Relaxed structures from a DFT study of Ti(CH3CH(CH3)O)4 adsorbed on Si-terminated C54-TiSi2(111)

They can include metastable forms and reference structures, such as a clean host or a free molecule. Learned potentials proposed many of the starting structures, and made any amorphous part.

A slab (C12H28O4Si64Ti33), relaxed in rev-vdW-DF2 with the first 40 atoms held:
141
Lattice="13.9682 0 0 -5.9337 13.0041 0 0 0 27.5" pbc="T T F"
Si 10.981 0.555 6
Si 1.509 2.181 6
Si 6.006 3.806 6
Si 10.502 5.432 6
Si 1.03 7.057 6
Si 5.526 8.683 6
Si -3.946 10.308 6
Si 0.551 11.934 6
Si 8.08 1.548 6.934
Si -1.392 3.174 6.934
Si 3.104 4.799 6.934
Si 7.601 6.425 6.934
Si -1.871 8.05 6.934
Si 2.625 9.676 6.934
Si 7.122 11.301 6.934
Si -2.35 12.927 6.934
Ti 13.449 0.798 7.256
Ti 3.977 2.423 7.256
Ti 8.473 4.049 7.256
Ti -0.999 5.674 7.256
Ti 3.498 7.3 7.256
Ti 7.994 8.925 7.256
Ti -1.478 10.551 7.256
Ti 3.019 12.176 7.256
Ti 6.051 0.165 8.19
Ti 10.548 1.791 8.19
Ti 1.076 3.416 8.19
Ti 5.572 5.042 8.19
Ti 10.068 6.667 8.19
Ti 0.597 8.293 8.19
Ti 5.093 9.918 8.19
Ti -4.379 11.544 8.19
Si 1.948 1.04 8.512
Si 6.445 2.666 8.512
Si 10.941 4.291 8.512
Si 1.469 5.917 8.512
Si 5.965 7.542 8.512
Si -3.506 9.168 8.512
Si 0.99 10.793 8.512
Si 5.486 12.419 8.512
Si 12.997 2.072 9.448
Si 3.521 3.703 9.439
Si 8.511 0.45 9.457
Si 8.019 5.329 9.457
Si -1.444 6.948 9.463
Si 3.052 8.579 9.46
Si 7.549 10.207 9.457
Si -1.919 11.827 9.461
Si 4.33 1.292 9.737
Si 8.826 2.92 9.737
Si -0.632 4.536 9.734
Si 3.864 6.17 9.723
Si 8.356 7.796 9.735
Si -1.116 9.416 9.743
Si 3.383 11.04 9.738
Si 7.875 12.675 9.724
Si 10.914 0.666 10.548
Si 10.431 5.532 10.546
Si 0.958 7.171 10.534
Si 0.488 12.036 10.527
Si 1.441 2.313 10.589
Si 5.917 3.924 10.578
Si 5.468 8.79 10.551
Si -3.998 10.409 10.551
Ti 6.818 1.52 11.132
Ti 11.333 3.151 11.14
Ti 1.848 4.8 11.102
Ti 6.336 6.404 11.113
Ti -3.136 8.016 11.139
Ti 5.859 11.279 11.134
Ti -3.623 12.9 11.119
Ti 1.364 9.652 11.151
Ti 13.394 0.923 11.89
Ti 3.846 2.534 11.901
Ti 8.316 4.152 11.92
Ti -1.066 5.77 11.908
Ti 3.439 7.403 11.903
Ti 7.921 9.046 11.906
Ti -1.554 10.686 11.904
Ti 2.953 12.302 11.896
Si 9.211 1.835 12.239
Si 8.249 11.576 12.22
Si 4.648 0.241 12.344
Si -0.133 3.409 12.267
Si 4.318 5.026 12.251
Si 8.714 6.692 12.265
Si -0.768 8.329 12.274
Si 3.747 9.952 12.269
Si 11.098 0.447 12.909
Si 10.58 5.277 12.9
Si 1.131 6.96 12.885
Si 5.631 8.559 12.915
Si -3.845 10.187 12.916
Si 0.635 11.886 12.88
Si 1.652 1.881 13.105
Si 6.054 3.436 13.082
O 1.911 1.533 14.794
Ti 3.911 2.207 14.83
O 5.85 2.971 14.764
H 8.475 2.104 15.022
H 7.978 12.582 15.008
H -0.828 1.969 15.14
H 8.077 4.611 15.065
H 1.514 5.176 15.15
H 3.999 5.484 15.438
H -1.293 11.055 15.516
O 4.422 0.692 15.668
H -4.426 12.09 15.703
H 7.284 0.999 15.76
C -5.298 12.744 15.849
C 1.045 1.201 15.93
C 7.782 1.973 15.868
C 6.764 3.099 15.907
O 3.433 3.566 15.912
C 7.395 4.481 15.921
H 6.633 5.272 15.874
C -0.147 2.142 15.988
H 0.175 3.191 15.972
C 1.954 5.445 16.122
C 3.394 4.958 16.206
H 1.909 6.54 16.228
H 0.201 11.71 16.237
C -0.866 11.511 16.421
H 1.686 1.37 16.812
H 8.373 1.97 16.798
H 6.108 2.979 16.785
H 7.981 4.611 16.843
H 8.157 12.448 16.777
C -1.598 12.802 16.768
H -0.709 1.961 16.917
H 1.35 4.99 16.922
H -2.668 12.566 16.925
H -0.95 10.79 17.249
H 5.034 4.851 17.639
C 3.995 5.202 17.587
H 3.982 6.277 17.821
H 5.953 0.673 17.921
C 4.877 0.467 18.028
H 4.354 1.415 18.218
H 3.407 4.671 18.351
H -1.197 12.815 18.899
